First-principles data

r²SCAN+U predicts that MgNiCo₂O₆ (magnesium nickel cobalt oxide) in P-1, #2 has a first-neighbor distance r(Co–O) of 1.79 Å, a first-neighbor distance r(Ni–O) of 2.03 Å and a first-neighbor distance r(Mg–O) of 2.05 Å.

r2SCAN gives MgPtO₂ (magnesium platinum oxide) in Cmmm, #65 a first-neighbor distance r(Pt–O) of 1.99 Å and a first-neighbor distance r(Mg–O) of 2.01 Å.

r2SCAN predicts that HfZr₄C₄ (hafnium zirconium carbide) in I4/m, #87 has a first-neighbor distance r(Zr–C) of 2.24 Å and a first-neighbor distance r(Hf–C) of 2.31 Å.

r²SCAN+rVV10 predicts that La5GeSe4 in I4/m has a first-neighbor distance r(La–Ge) of 3.01 Å and a first-neighbor distance r(La–Se) of 3.06 Å.

r²SCAN+rVV10 predicts that Sn₂Te₃ (tin telluride) in P-1, #2 has a NN Te–Te separation of 2.78 Å and a first-neighbor distance r(Sn–Te) of 2.91 Å.

r²SCAN+U+rVV10 predicts that Rb₃Cu₂Cl₇ (rubidium copper chloride) in Ccce, #68 has a first-neighbor distance r(Cu–Cl) of 2.25 Å and a first-neighbor distance r(Rb–Cl) of 3.25 Å.

r2SCAN gives HfOS in P4/nmm a first-neighbor distance r(Hf–O) of 2.18 Å and a first-neighbor distance r(Hf–S) of 2.75 Å.

r²SCAN+rVV10 predicts that TlErS₂ (thallium erbium sulfide) in R-3m, #166 has a first-neighbor distance r(Er–S) of 2.71 Å and a first-neighbor distance r(Tl–S) of 3.20 Å.

r²SCAN+U gives Mn3O2F4 in C2 a first-neighbor distance r(Mn–O) of 1.84 Å and a first-neighbor distance r(Mn–F) of 1.99 Å.

r2SCAN predicts that ThBeSn in P63/mmc has a first-neighbor distance r(Be–Sn) of 2.43 Å and a first-neighbor distance r(Th–Be) of 3.28 Å.

r2SCAN predicts that Pd₅Cu intermetallic in C2/m, #12 has a NN Pd–Pd separation of 2.70 Å and a first-neighbor distance r(Pd–Cu) of 2.72 Å.

r2SCAN predicts that FeTa₄Se₈ (iron tantalum selenide) in P6₃/mmc, #194 has a first-neighbor distance r(Ta–Se) of 2.56 Å and a first-neighbor distance r(Fe–Se) of 2.58 Å.

r2SCAN predicts that VZn₂Al₈ intermetallic in C2/m, #12 has a NN Zn–Zn separation of 2.68 Å, a first-neighbor distance r(Zn–Al) of 2.72 Å, a NN Al–Al separation of 2.73 Å and a first-neighbor distance r(V–Al) of 2.76 Å.

r2SCAN predicts that HfVGa in I4/mmm has a first-neighbor distance r(V–Ga) of 2.66 Å, a NN V–V separation of 2.66 Å and a first-neighbor distance r(Hf–Ga) of 2.74 Å.

r2SCAN gives O₆Rb₆Te in R-3, #148 a first-neighbor distance r(Te–O) of 1.98 Å and a first-neighbor distance r(Rb–O) of 2.70 Å.

r2SCAN predicts that HfMn₆GaGe₅ (hafnium manganese gallium germanide) in P6mm, #183 has a first-neighbor distance r(Mn–Ge) of 2.49 Å, a first-neighbor distance r(Ga–Ge) of 2.59 Å and a first-neighbor distance r(Hf–Ge) of 2.75 Å.

r2SCAN predicts that Ta5Cu4Si4 in I4/m has a first-neighbor distance r(Cu–Si) of 2.32 Å and a first-neighbor distance r(Ta–Si) of 2.59 Å.

r²SCAN+rVV10 gives C6H20FeN14O8 in P-1 a first-neighbor distance r(O–H) of 0.97 Å, a first-neighbor distance r(C–H) of 1.08 Å, a first-neighbor distance r(C–N) of 1.30 Å, a NN N–N separation of 1.31 Å and a first-neighbor distance r(Fe–O) of 2.08 Å.

r²SCAN+rVV10 gives Pb₂PoS in R-3m, #166 a first-neighbor distance r(Pb–S) of 3.01 Å and a first-neighbor distance r(Pb–Po) of 3.28 Å.

r2SCAN predicts that Sc₆Pt₅Ge (scandium platinum germanide) in P2/m, #10 has a first-neighbor distance r(Sc–Pt) of 2.76 Å and a first-neighbor distance r(Sc–Ge) of 2.88 Å.

r2SCAN predicts that LaGaAl₂ intermetallic in Cmcm, #63 has a NN Al–Al separation of 2.73 Å, a first-neighbor distance r(Ga–Al) of 2.74 Å and a first-neighbor distance r(La–Ga) of 3.20 Å.

r2SCAN predicts that Ca₂PaN₃ (calcium protactinium nitride) in Immm, #71 has a first-neighbor distance r(Pa–N) of 2.31 Å and a first-neighbor distance r(Ca–N) of 2.44 Å.

r2SCAN predicts that FeNi2AuN in P4/mmm has a first-neighbor distance r(Ni–N) of 1.92 Å, a first-neighbor distance r(Fe–N) of 1.93 Å and a first-neighbor distance r(Fe–Au) of 2.71 Å.

r2SCAN gives Nb₁₂RhSn₃ intermetallic in Pmmm, #47 a NN Nb–Nb separation of 2.45 Å, a first-neighbor distance r(Nb–Rh) of 2.88 Å and a first-neighbor distance r(Nb–Sn) of 2.91 Å.